Simulation summary

DFT-r2SCAN run on AlLiS₄Zn₂ (I-4, tetragonal), (102) face finished: E_surf = 0.63 J/m²
r2SCAN, for one domain at 0 K run on SiO2 (Ama2) finished: abs(d33) = 0.2 pC/N
DFT-r2SCAN run on Cd₂O₈Pb₃ (P6₃mc, hexagonal), (10-13) face (remark: perhaps lowered by a distortion) finished: E_surf = 0.82 J/m²
r2SCAN+U run on copper titanate (P1, triclinic) finished: E_form = -2.22 eV per atom
DFT-r2SCAN run on Cu₄MgNb₂Te₈ (C222, orthorhombic), temperature: 300 finished: highest principal lattice thermal conductivity (LTC) at 300 K from an r2SCAN phonon BTE calculation = 3.99 W m-1 K-1, average lattice thermal conductivity κL at 300 K without isotope scattering (Boltzmann transport equation, r2SCAN) = 2.82 W m-1 K-1, four-phonon contribution to the total scattering rate of heat-carrying phonons at 300 K (BTE, r2SCAN) = 12.4 %, phonon mean free path at 50% cumulative lattice thermal conductivity at 300 K (BTE, r2SCAN) = 65.0 nm, a-axis lattice thermal conductivity at 300 K (r2SCAN, phonon BTE) = 3.27 W m-1 K-1, κL along b at 300 K (r2SCAN, phonon BTE) = 1.10 W m-1 K-1
r2SCAN+rVV10 run on Al₁₄H₆MgN₂O₃₀ (P-1, triclinic) finished: mass density = 3.37 g/cm³, crystal binding energy relative to isolated atoms = 5.64 eV per atom
phonons alone in r2SCAN, at 300 K run on Zr4BeB7 (P6/mmm) finished: electron mean free path λ at 300 K (r2SCAN, with any SOC correction) = 22.3 nm, ρph(300 K) = 7.72 μΩ-cm
linear response in r2SCAN run on ScZrN2 (R-3m), spin-orbit: if heavy finished: electron-phonon coupling constant λ = 0.54
r2SCAN+D4 run on PtP2 (R-3m), (01-15) surface finished: electron work function = 5.25 eV
DFT-r2SCAN run on Al₂Se₄Si₇Zn₃ (P-4m2, tetragonal) finished: E_form = -0.39 eV per atom
DFT-HSE06 run on tin(II) telluride (R3m, rhombohedral) finished: calculated bandgap energy = 0.49 eV; vs expt.: SnTe (phase not stated): band gap 0.3 eV (8e+20 carriers per cm³, 4.2 K, p-type, tunnelling)
DFT-r2SCAN run on B₂HfO₅ (Pbcn, orthorhombic) (remark: without LO-TO splitting) finished: highest Γ-point phonon frequency = 1516 cm⁻¹
DFT-r2SCAN run on Mo₂Si₅V₄ (Ibam, orthorhombic) finished: mass density = 6.18 g/cm³, formation energy with respect to competing phases = 16 meV per atom, crystal binding energy relative to isolated atoms = 5.38 eV per atom, Fermi-level density of states = 0.67 per eV per atom
r2SCAN+rVV10 run on yttrium(III) sulfide (R-3c, rhombohedral) finished: calculated smallest direct band-gap energy Eg,dir = 3.03 eV; vs expt.: Y2S3 (monoclinic, P21/m): band gap 2.58 eV
r2SCANh run on Zn3TeS2 (Cc) finished: static k value = 9.2
Boltzmann equation in PET-MAD, on a structure that the potential relaxed and DFT didn't run on CsInTeBrClO3 (P-1), temperature: 300 finished: coherence fraction κC/κL at 300 K (MLIP, BTE) = 28.71 %, 4-phonon scattering normalised by total scattering for heat-transporting modes at 300 K (phonon Boltzmann equation, MLFF) = 13.4 %, MFP below which phonons contribute 50% of κ_lat at 300 K (ML potential, BTE) = 6.3 nm, κph(300 K) along a from Boltzmann transport with a machine-learned force field = 0.54 W m-1 K-1, bb component of the lattice thermal conductivity tensor at 300 K (BTE with MLIP force constants) = 0.79 W m-1 K-1, c-axis κ_lat at 300 K from Boltzmann transport with a machine-learned force field = 0.39 W m-1 K-1